{"compound": "triclinic AgBi₆O₄(AsO₄)₄", "space_group": "P1̄", "method": "r²SCAN", "onset of opposite-spin states below the top of the valence band [eV]": 0.27, "spin splitting between the conduction band edges [eV]": 2.87}
{"compound": "NiNbO4", "space_group": "I41md", "method": "r2SCAN+U", "onset of opposite-spin states below the top of the valence band [eV]": 0.03, "spin splitting between the conduction band edges [eV]": 1.59}
{"compound": "rhombohedral Gd₆TcO₁₂", "space_group": "R3̄", "method": "r²SCAN", "onset of opposite-spin states below the top of the valence band [eV]": 0.92, "spin splitting between the conduction band edges [eV]": 0.40}
{"compound": "monoclinic Rb₂NaUBr₆", "space_group": "P2₁/c", "method": "r2SCAN+U", "onset of opposite-spin states below the top of the valence band [eV]": 2.58, "spin splitting between the conduction band edges [eV]": 0.16}